Simulation summary

## orthorhombic Ag2Pd5Si3 (Pmc21)
DFT (r2SCAN) results
net moment: 0.0 μB per atom

## orthorhombic lithium scandium oxide (Pnma)
DFT (r2SCAN) results
net moment: 0.0 μB per atom

## hexagonal GaPt2B2 (P63/mmc)
DFT (r2SCAN) results
net moment: 0.0 μB per atom

## monoclinic MoZrO4 (P21/c)
DFT (r2SCAN) results
net moment: 0.0 μB per atom

## tetragonal Al2ZnRhMn (I4mm)
DFT (r2SCAN) results
net moment: 0.0 μB per atom

## hexagonal SnZnSr (P63/mmc)
DFT (r2SCAN) results
net moment: 0.0 μB per atom

## YCo4Ga8 (I4/mmm)
DFT (r2SCAN) results
remark: the magnetic order is undecided
net moment: 0.0 μB per atom

## rhombohedral AlGa2InO6 (R3)
DFT (r2SCAN) results
net moment: 0.0 μB per atom

## monoclinic CrYLaO6 (Pc)
DFT (r2SCAN) results
net moment: 0.0 μB per atom

## tetragonal CoCaSiH (P4/nmm)
DFT (r2SCAN) results
net moment: 0.0 μB per atom

## Ru2SiO7 (I-4m2)
r2SCAN+rVV10 results
net moment: 0.0 μB per atom

## orthorhombic K4Si2OHF11 (P212121)
DFT (r2SCAN) results
net moment: 0.0 μB per atom

## orthorhombic Ca2SrBaSi2 (Pmn21)
DFT (r2SCAN) results
net moment: 0.0 μB per atom

## rhombohedral barium zirconium borate (R-3)
r2SCAN+rVV10 results
net moment: 0.0 μB per atom

## monoclinic InFeCuO4 (P2/m)
HSE06+D3 results
net moment: 0.0 μB per atom

## monoclinic Ti4Te5 (C2/m)
r2SCAN+rVV10 results
remark: the magnetic order is undecided
net moment: 0.4 μB per atom

## triclinic YPSe3 (P-1)
r2SCAN+rVV10 results
net moment: 0.0 μB per atom

## monoclinic Au3Ag4Ca3 (P21/m)
DFT (r2SCAN) results
net moment: 0.0 μB per atom

## orthorhombic AlIn4Fe6MnO18 (Pnnm)
r2SCAN+U+rVV10 results
remark: the magnetic order is undecided
net moment: 0.0 μB per atom

## Nb4BeSi (P4/mcc)
DFT (r2SCAN) results
net moment: 0.0 μB per atom

## orthorhombic Ni2CaSiH (Cmcm)
DFT (r2SCAN) results
net moment: 0.0 μB per atom

## monoclinic ReTiCa2O6 (P21/c)
DFT (r2SCAN) results
net moment: 0.0 μB per atom

## tetragonal HfSiF8 (P-4)
r2SCAN+rVV10 results
net moment: 0.0 μB per atom

## tetragonal FeWMg2 (P4/nmm)
DFT (r2SCAN) results
remark: the magnetic order is undecided
net moment: 0.7 μB per atom

## orthorhombic TaTiN3 (Pcca)
DFT (r2SCAN) results
net moment: 0.0 μB per atom

## orthorhombic Co3ScGe3 (Pnma)
DFT (r2SCAN) results
net moment: 0.0 μB per atom

## tetragonal In3Ho2 (P4/m)
DFT (r2SCAN) results
remark: 4f moments left out
net moment: 0.0 μB per atom

## MnTcO3 (R3c)
r2SCAN+U results
net moment: 0.0 μB per atom

## tetragonal Al5Ga3Fe2 (P4/mmm)
DFT (r2SCAN) results
net moment: 0.0 μB per atom

## trigonal Cr3CoCuTe6 (P312)
DFT (r2SCAN) results
net moment: 0.9 μB per atom

## Ni2O(SO4)2·9H2O (P1)
r2SCAN+rVV10 results
net moment: 0.1 μB per atom

## orthorhombic SnZrGe (Fdd2)
DFT (r2SCAN) results
net moment: 0.0 μB per atom